Simulation summary

Formula	Space group	System	Functional	Calculated E<sub>g</sub> [eV]
Al<sub>6</sub>P<sub>5</sub>As	C222	at p = 2 GPa	DD-RSH-CAM	2.2
Ni<sub>5</sub>ZnAl<sub>2</sub>	Cmmm	-	HISS	0.0
Zr<sub>4</sub>Ru	I4/m	-	HSE06 hybrid DFT	0.0
YPt6B2	P6/mmm	on the lattice of CaPt6B2	HSE12s	0.0